DFT results

| crystal | symmetry | functional | result |
|---|---|---|---|
| Y5In4Al | P4/mmm | r²SCAN | calculated VBM–CBM gap 0.00 eV |
| Fe4CoIr7 | P-3m1, #164 | r²SCAN | net magnetization 0.00 μB per atom |
| LaPt4In6 | I-42m, #121 | r²SCAN | electronic density of states N(EF) with SO coupling 0.18 per eV per atom |
| La2Fe3Sn5 | C2/m | r²SCAN | density of states at the Fermi level 0.43 per eV per atom |
| Ca3AlP3 | Cmce, #64 | r2SCAN shifted to the HSE06 gap | static index of refraction (electronic only) 2.73; high-frequency dielectric constant 7.46; n at 589 nm 3.13; birefringence in the long-wavelength limit 0.053; 589 nm birefringence 0.121; lowest photon energy with direct absorption coefficient α_dir ≥ 1 μm⁻¹ 2.25 eV |
| Ca2PdCuSb2 | P-6m2 | r²SCAN | size of the Pd NMR quadrupolar coupling CQ 59.9 MHz; highest nuclear quadrupole resonance frequency of palladium 18.0 MHz; EFG Vzz (Cu) 4.75 ×10²¹ V/m²; quadrupole asymmetry parameter for copper 0.00; size of the Cu NMR quadrupolar coupling CQ 25.3 MHz; highest nuclear quadrupole resonance frequency of copper 12.6 MHz |
| PdSnAs | P2_1/c, #14 | r²SCAN | Pd 4d orbital occupancy per atom 9.2; mean energy of the filled palladium 4d states measured from the Fermi level -3.96 eV; Sn 5s orbital occupancy per atom 1.5; mean energy of the filled tin 5s states measured from the Fermi level -7.15 eV; Sn 5p orbital occupancy per atom 2.3; mean energy of the filled tin 5p states measured from the Fermi level -3.24 eV |
| Sr2RhInN | P4/mmm, #123 | r²SCAN | elastic shear modulus 23.2 GPa; modulus of elasticity in tension 62.1 GPa; negative ratio of transverse to axial strain 0.34; crystal density 5.80 g cm⁻³; bulk modulus −V(∂P/∂V) 54.7 GPa; universal anisotropy index (5G_V/GR + KV/KR − 6) 17 |
| V2FeAl | I4/mmm, #139 | r²SCAN | free-carrier plasma frequency 2.63 eV; root mean square (RMS) electron velocity on the Fermi surface 2.41 ×10⁵ m/s; resistivity–mean free path product (ρλ) 19.1 ×10⁻¹⁶ Ω m²; minimum plasma frequency 2.01 eV; maximum Drude plasma frequency 2.89 eV; product of resistivity and electron mean free path along the most favourable axis 16.1 ×10⁻¹⁶ Ω m² |
| BaTcBr6 | C2/m, #12 | r2SCAN+rVV10 | distance to the convex hull 37 meV atom⁻¹; cohesive energy per atom 3.50 eV per atom; crystal density 4.84 g cm⁻³ |
| PbCu2F6 | C2/m | r2SCAN shifted to the HSE06 gap | lowest photon energy with direct absorption coefficient α_dir ≥ 1 μm⁻¹ 4.41 eV; calculated energy difference ΔE (absorption onset minus band gap) 0.04 eV; lowest photon energy with direct absorption coefficient α_dir ≥ 10 μm⁻¹ 4.45 eV; α at 589 nm (direct transitions only) 0.00 per μm; ideal solar conversion efficiency of a 0.5 micron thick PV cell without phonon-assisted absorption 0.0 % |
| In2TaF8 | P-1, #2 | r2SCAN+rVV10 | electronic density of states N(EF) with SO coupling 0.15 per eV per atom |
| anti-ThCr2Si2-type Er2BiO2 | I4/mmm | r²SCAN | ħω_p (intraband, unscreened) 4.91 eV; unscreened plasma energy (minimum over polarisation directions) 0.28 eV; lowest plasmon energy 2.37 eV; width of the transparency window above the plasmon 0.45 eV; localised surface plasmon Q factor (−ε1/ε2) for 633 nm light 0.15; solar absorptance at zero transmittance 45 % |
| La3Cu2Al2 | Immm, #71 | r²SCAN | mean La Bader volume 25.9 Å³; mean Cu Bader volume 22.4 Å³; mean Al Bader volume 26.0 Å³ |
| Cs2SBr4 | I4/mmm, #139 | HSE06 | calculated min. direct gap 3.02 eV; calculated energy gap including spin-orbit interaction 2.97 eV |
| Nb3VB7 | Cmcm | r²SCAN | density of states at the Fermi level 0.24 per eV per atom |